{"formula": "cubic trilithium bismuthide", "sg": "Fm-3m, no. 225", "xc": "PBEsol", "calculated E_g^dir [eV]": 1.116}
{"formula": "Sn2Ge3Si3", "sg": "Cm, no. 8", "xc": "r2SCAN", "calculated E_g^dir [eV]": 0.434}
{"formula": "cubic K2TeCl6", "sg": "Fm-3m", "case": "at 4 GPa", "xc": "GW (G0W0@PBE)", "calculated E_g^dir [eV]": 3.907}
{"formula": "InGa2P3", "sg": "Cmc21", "xc": "revTPSS", "calculated E_g^dir [eV]": 1.379}